ZnTe:Li ([Li] = 10^16.8 cm⁻³, growth temperature 600 °C, anion share 0.98)
functional: our DFT code (r²SCAN)
remark: in holes, at the solubility limit
base-10 logarithm of the doping limit per cm³: 20.02

WS2:Ta ([Ta] = 10^20.7 cm⁻³, growth temperature 1100 °C, anion share 0.8)
functional: our DFT code (r²SCAN)
remark: in holes, at the solubility limit
base-10 logarithm of the doping limit per cm³: 20.82

4H-SiC, doped with 10^20.45 cm⁻³ Al, grown at 2200 °C with anion share 1
functional: our DFT code (r²SCAN)
remark: in holes, at the solubility limit
base-10 logarithm of the doping limit per cm³: 20.65

MoTe2, doped with 10^18.5 cm⁻³ Nb, grown at 650 °C with anion share 0.3
functional: our DFT code (r²SCAN)
remark: in holes, at the solubility limit
base-10 logarithm of the doping limit per cm³: 20.89

450 °C-annealed GaSb with a GaAs content of 45% and zinc doping of 10^17.8 cm⁻³ (growth conditions: 450 °C, anion share 0.7, 10^−1 bar hydrogen)
functional: VASP (PBEsol with hybrid band edges)
remark: in holes, at the solubility limit
base-10 logarithm of the doping limit per cm³: 19.84

CuGaO2 with 5% CuAlO2, doped with 10^20.7 cm⁻³ Mg, grown at 1050 °C with anion share 1 and copper share 1 and 10^0 bar of hydrogen, annealed at 500 °C
functional: our DFT code (r²SCAN)
remark: hydrogen from H2 or its compound with the anion, whichever gives it the lower chemical potential; in holes, at the solubility limit
base-10 logarithm of the doping limit per cm³: 21.32

675 °C-annealed MoS2 with a WS2 content of 30% and niobium doping of 10^20.7 cm⁻³ (growth conditions: 800 °C, anion share 1, 10^−4 bar hydrogen)
functional: our DFT code (r²SCAN)
remark: hydrogen from H2 or its compound with the anion, whichever gives it the lower chemical potential; in holes, at the solubility limit
base-10 logarithm of the doping limit per cm³: 20.47

GaSb with an AlSb content of 35% and beryllium doping of 10^18.5 cm⁻³, for a growth temperature of 520 °C and an anion share of 0.5
functional: VASP (PBEsol)
remark: in holes, at the solubility limit
base-10 logarithm of the doping limit per cm³: 19.94

10^16.5 cm⁻³ Zn-doped CuGaS2 from growth at 925 °C, Cu share 1 and anion share 1
functional: our DFT code (r²SCAN)
remark: in holes, at the solubility limit
base-10 logarithm of the doping limit per cm³: 21.20

crystal of germanium grown at 400 °C with aluminum impurities at a density of 10^18.9 cm⁻³
functional: VASP (PBEsol with hybrid band edges)
remark: in holes, at the solubility limit
base-10 logarithm of the doping limit per cm³: 19.70

sample of GaSb with 10^19.65 Zn and 10^17.85 Te dopant atoms per cubic centimeter that was grown at 525 °C (anion share 1, hydrogen pressure 10^−1 bar) before annealing at 400 °C
functional: VASP (PBEsol with hybrid band edges)
remark: in holes, at the solubility limit
base-10 logarithm of the doping limit per cm³: 20.34

GaP:Mg ([Mg] = 10^15.5 cm⁻³, growth temperature 600 °C, anion share 0.7)
functional: VASP (PBEsol)
remark: in holes, at the solubility limit
base-10 logarithm of the doping limit per cm³: 18.01